Calculated properties

| formula | case | theory | remark | depth z of the projectile 1.2 fs into the simulation [Å] | depth z of the projectile 7.1 fs into the simulation [Å] | depth z of the projectile 13 fs into the simulation [Å] | depth z of the projectile 19.1 fs into the simulation [Å] | depth z of the projectile 27.8 fs into the simulation [Å] | depth z of the projectile 29.3 fs into the simulation [Å] |
|---|---|---|---|---|---|---|---|---|---|
| Mo(110), with half a layer of O in threefold hollows (2×1) | one impact of a neutral 25 eV Ar atom, incident along the normal, aimed at a point 0.1 Å from the highest Mo atom, on a line that passes 1.77 Å from O 1.1 Å above the top and 1.78 Å from O 1.1 Å above the top, slab at 0 K, depths below the host's highest atom, negative above it | r²SCAN molecular dynamics | one trajectory, not a mean | -4.19 | -3.54 | -2.89 | -2.24 | -1.53 | -1.47 |